{"formula": "Ba4PdO6", "sg": "R-3c", "case": "+2.4% biaxial strain in the (10-10) plane, other dimensions held", "xc": "r2SCAN", "remark": "doubtful", "strain energy [meV per atom]": 10.86}